Simulation summary

According to transition-state theory with Eckart tunneling on ωB97M-V//ωB97X-D3(BJ), the gas-phase reaction MoF6 + HCl → MoClF5 + HF (remark: this method missed its lab check on rates; part of the path wasn't followed, so the barrier may be higher) has a base-10 logarithm of the limiting high-pressure rate constant k_∞ in cm³ molecule⁻¹ s⁻¹ at 100 °C of -26.2, a base-10 logarithm of the limiting high-pressure rate constant k_∞ in cm³ molecule⁻¹ s⁻¹ at 200 °C of -23.4, a base-10 logarithm of the limiting high-pressure rate constant k_∞ in cm³ molecule⁻¹ s⁻¹ at 300 °C of -21.5 and a base-10 logarithm of the limiting high-pressure rate constant k_∞ in cm³ molecule⁻¹ s⁻¹ at 400 °C of -20.1.
According to r2SCAN+rVV10, interstitial B at the coincidence interface of C54 TiSi2(001) with two sheets of graphene (most stable site, one solute atom per 0.59 nm², matched at 1:4 surface cells, rotated by 0.1°, graphene strained by -2.8% and -3.4%, with a the shortest axis and c the longest) (remark: an idealized interface, with no sites tried inside the graphene) has a r_min(B–Si) measured from the solute of 1.97 Å, a r_min(B–Ti) measured from the solute of 2.31 Å, a Bader charge on the B solute atom of -2.38 e and a volume of the Voronoi polyhedron around the B solute of 9.3 Å³.
At the r2SCAN-D4//ωB97X-D3(BJ) level, the gas-phase ion-pair formation e⁻ + Y(OMe) → Y⁺ + OCH3⁻ + e⁻ (remark: not checked against measurements; a ground state's spin is unsure) shows an E_th (thermochemical, 0 K) of 9.53 eV.
At the ωB97M-V/C-PCM//B3LYP-D4 with no outer waters level, [Ta(HPO4)(OH)3(H2O)2](aq) + H3PO4(aq) = [Ta(H2PO4)2(OH)3(H2O)](aq) + H2O (ligand, in any protonation state: phosphate) (remark: not checked against measurements, and ωB97M-V/SMD's mean absolute error on binding constants is 8.1 log units) shows a log K at 25 °C of 10.7.
According to PBEsol + Boltzmann transport with a constant relaxation time, CsCl-type OsZr (r2SCAN structure) (remark: the same calculation in r2SCAN missed its lab check on Hall coefficients for a constant mean free path) has an ordinary Hall coefficient R_0 in the weak-field limit at 295 K (negative for electron-like carriers) of 4.65 ×10⁻¹⁰ m³/C.
According to ωB97M-V/SMD//B3LYP-D4, the aqueous cleavage of the Si-N bond of Si(NHSiH3)(OSiH3)(OH)-NHSiH3 (a cluster model of silicon oxynitride) by water (helped by H3PO4) (3 further explicit waters, etchant at 1 mol/L, associative path) (remark: this method missed its lab check; ωB97M-V's Si-N barriers are far below those from measured etch rates) has a Gibbs free energy barrier at 25 °C (largest rise from the reactants or any preceding minimum) of 51.2 kJ mol⁻¹, a decadic logarithm of the Eyring–Polanyi rate per bond in s⁻¹ at 25 °C with etchant at 1 mol dm⁻³ of 3.8 and a log_10 of the per-bond second-order Eyring rate constant (M⁻¹ s⁻¹) at 25 °C in the dilute limit of 3.8.
According to rev-vdW-DF2, an ordered monolayer of the thiol C11H25NS (R-SH → RS* + H*, R = 11-aminoundecyl, H* on a surface anion) on bare α-Al2O3(0001) slab (5.11 molecules per nm², 1 per cell) (remark: not checked against measurements) has a grafting energy per molecule from the vapour onto the ungrafted surface (favourable when negative) of -2.33 eV and an area-normalised energy of reaction between the uncoated substrate and the vapour (negative when exothermic) of -11.9 eV/nm².
At the LC-ωPBE-D3(BJ)/SMD//B3LYP-D4 level, the reaction of the F⁻ anion with SiH(GeH3)2–GeH3 (model compound for SiGe) that cleaves the Si–Ge linkage in water (3 further explicit waters, etchant at 1 mol/L, associative path) (remark: this method missed its lab check; no saddle was found, so a constrained structure stands in for it) shows a ΔG_TS2 relative to the free reactants (Si-Ge breaking, T = 25 °C) of 104.7 kJ mol⁻¹.
At the HSE06+rVV10 on r2SCAN+rVV10 geometries level, one Ir atom on a substrate-free 1T-PtS2 single layer with an isolated S vacancy in the upper atomic plane of S (where it lands from above, in a periodic sheet of 47 atoms) shows a HOMO energy relative to the vacuum level on the atom's side of -6.82 eV and an absolute LUMO level on the vacuum scale, atom side of -4.65 eV.
According to HSE06 on r2SCAN geometries, an O atom (bonded to 3 In; 3.55 Å from the defect) at interstitial H (charge +1; as a hydroxyl; nearest metals In at 2.7 Å, In at 2.7 Å, In at 2.8 Å, In at 3.1 Å and In at 3.3 Å) in In2O3 (amorphous) (remark: such values missed their lab check; a learned potential made the glass; includes a lasting rearrangement of the glass) has an electric quadrupole coupling constant C_Q of the O-17 nucleus of 5.77 MHz.
According to rev-vdW-DF2, the reaction Ir(Me-amd)(CO)* → Ir(CO)* + Me-amd* on Ir(111) (Me-amd: N,N'-dimethylacetamidinate) has a TS Ir···N distance (bond cleavage) of 2.65 Å, an absolute value of the transition-state imaginary frequency, frozen slab of 31 cm⁻¹, a net Bader charge of the adsorbate at the transition state of -0.20 e and a zero-point vibrational energy correction to the forward reaction barrier of -0.01 eV.
According to RPBE//rev-vdW-DF2, the reaction W(cyclo[CCHCHCHCHCH])(C6H6)* → W(C6H6)* + cyclo[CCHCHCHCHCH]* on Si-terminated tetragonal WSi2(112) (remark: this method puts whole depositions too far uphill) has a surface reaction energy ΔE, each adsorbate in its own cell of -2.04 eV.
According to rev-vdW-DF2//r2SCAN+rVV10, the reaction SiH2(g) + Cl* → SiH2Cl* (insertion in a surface bond) at a surface Si atom on Cl/Si(110) (1.25 nm² cell) (remark: not checked against measurements; includes the strain of a crowded layer) has an activation energy with respect to the adsorbed reactant of 0.39 eV and an energy barrier of the reverse step of 2.46 eV.
According to DFT (r2SCAN), a free-standing (110) slab, 0.76 nm thick, of copper (space group Fm-3m, cubic) (6 atomic layers, with 5.5 H atoms/nm² adsorbed in an ordered layer on the top face) (remark: this method missed its lab check on elements' work functions) has a work function Φ averaged over both faces of 4.67 eV.
At the r2SCAN-D4//ωB97X-D3(BJ) level, gaseous WF4(NH2)⁻ (triplet, anion of: amidotetrafluorotungsten) (remark: the singlet is spin-contaminated, so the true gap is probably about twice this) shows a S–T gap E_singlet − E_triplet (without ZPVE) of 0.28 eV.
According to CCSD(T)//ωB97X-D3(BJ), the gas-phase EI fragmentation Ga(NH3) + e⁻ → [NH3]⁺ + Ga + 2e⁻ (remark: not checked against measurements) has an E_th (thermochemical, 0 K) of 10.45 eV.
According to transition-state theory on rev-vdW-DF2//r2SCAN+rVV10 (no better than guessing on published processes), the initial uptake of tricarbonyl(trimethylenemethane)ruthenium after the inhibitor 1,3-dimethylimidazol-2-ylidene (100 Pa; a full layer wherever it stays) on bare Ru(0001) versus methylated amorphous SiO2 (a model of SiOCH), with 2.8 Si-CH3 and 1.4 OH per nm² (precursor at 10 Pa) (remark: this method missed its lab check on sticking probabilities; first steps on ideal surfaces, not a film's selectivity; one patch of a glass that a learned potential made; the slab may have a lower form; this approach missed its lab check on selectivity; uptake on Ru(0001) may be too low; uptake on SiOCH may be too low) has a log10 of the relative uptake rate on Ru(0001) versus SiOCH at 150 °C of -38.8.
At the PBE0-D3(BJ)//ωB97X-D3(BJ) level, dissociative electron ionisation of an isolated OsO2Cl2 molecule into OsOCl2⁺, atomic oxygen and 2 outgoing electrons (remark: not checked against measurements) shows an E_th (thermochemical, 0 K) of 13.73 eV.
According to transition-state theory on rev-vdW-DF2//r2SCAN+rVV10 (no better than guessing on published processes), the initial uptake of bis(ethylcyclopentadienyl)ruthenium after the inhibitor butylphosphonic acid (100 Pa; a layer with a one-molecule gap in each cell wherever it stays, which leaves SiOCH with none) on bare TiN(100) versus methylated amorphous SiO2 (a model of SiOCH), with 2.8 Si-CH3 and 1.4 OH per nm² (precursor at 10 Pa) (remark: this method missed its lab check on sticking probabilities; first steps on ideal surfaces, not a film's selectivity; one patch of a glass that a learned potential made; the limits are for a further step that takes 1 s or no time; the slab may have a lower form; this approach missed its lab check on selectivity; uptake on SiOCH may be too high; uptake on TiN(100) may be too low) has a lower limit of lg(r_TiN(100)/r_SiOCH) at 150 °C of -60.5 and an upper limit of the common logarithm of the ratio of the uptake rate on the (100) surface of TiN to that on SiOCH at 150 °C of -57.6.
At the DFT (r2SCAN) level, the point defect Hf_C in cubic diamond (carbon) (net spin 1 μB at charge +1 and 0 μB at charge 0) shows a total mass-weighted distortion ΔQ (+1/0) of 1.57 amu^½ Å and a max. atomic displacement, +1/0 of 0.11 Å.
At the DFT (r2SCAN) level, the I2-type BSF on (0001) in gallium nitride (space group P6_3mc, hexagonal) (under 3% compressive strain along the plane's normal, counting the work against that constant stress) (remark: not checked against measurements) shows a planar fault energy of 67.4 mJ/m².
At the DFT (r2SCAN) level, an O atom (bonded to 2 In and 2 Zn; 2.81 Å from the defect) at interstitial H (charge -1; as a hydroxyl; nearest metals Zn at 2.2 Å, Zn at 2.3 Å, In at 2.5 Å, In at 2.6 Å and In at 2.7 Å) in amorphous InGaZnO4 quenched at 270 K/ps (remark: not checked against measurements; a learned potential made the glass; metals trap two of the electrons, and in HSE06 such forms are almost never as stable as charge +1; includes a lasting rearrangement of the glass; without the cell's charged background, about 0.2 eV higher per unit of positive charge; with the core hole its sign may differ) shows an initial-state O 1s core-level binding energy shift relative to the O average in the defect-free film of 0.19 eV and an initial-state oxygen 1s core-electron binding energy minus that of the same atom without the defect of 0.08 eV.
According to BEEF-vdW on rescaled rev-vdW-DF2 geometries, a single copper atom substituted into the aluminum lattice 2.4 Å beneath the (111) face (remark: the same calculation in rev-vdW-DF2 missed its lab check on pure metals) has a ΔE_sub (Cu from Cu(s), Al to Al(s)) of -0.09 eV and a segregation energy relative to the equivalent site 4.7 Å below the surface (negative if this site is favored) of 0.00 eV.
At the ωB97M-V/SMD//B3LYP-D4 level, the NH3-promoted aqueous-phase hydrolysis of the Sn-O linkage in the Sn(OH)3-OSn(OH)3 cluster representing SnO2 (3 further explicit waters, etchant at 1 mol/L, hydrolysis) (remark: this method missed its lab check; the metal has fewer neighbors than in many solids, so may react far more easily than its film; the metal may hold too few waters; ωB97M-V's barriers on metals are below measured ones; forms with a further bridge, which can be much lower, were left out) shows a Gibbs free energy barrier at 25 °C (largest rise from the reactants or any preceding minimum) of 41.2 kJ mol⁻¹ and a decadic logarithm of the Eyring–Polanyi rate per bond in s⁻¹ at 25 °C with etchant at 1 mol dm⁻³ of 5.6.